{"formula": "Ga2NAs", "sg": "P-4m2", "xc": "DFT-PBE", "unit-cell parameter a [angstrom]": 3.647, "cell parameter along the c axis [angstrom]": 5.152, "calculated density [g/cc]": 5.535, "mean distance to the closest neighbouring atom [angstrom]": 2.166, "smallest first-neighbour distance of gallium [angstrom]": 2.090, "longest center-to-vertex distance in the Ga coordination polyhedron [angstrom]": 2.090}
{"formula": "TiZrS4", "sg": "P3m1", "case": "-0.75% uniaxial strain along [11-20]", "xc": "DFT-HSE06", "calculated band gap Eg [eV]": 0.98}
{"formula": "ordered Hg0.5Zn0.5Te", "sg": "R3m, rhombohedral", "case": "biaxially strained by +2.4% in the (11-20) plane", "xc": "MACE-MPA-0 (machine-learned potential)", "volume per atom [Å³ per atom]": 34.3}
{"formula": "ordered AlP0.5As0.5", "sg": "Cm, monoclinic", "case": "at 6 GPa", "xc": "DFT-PBE", "calculated lowest direct band-gap energy E_dir [eV]": 1.659}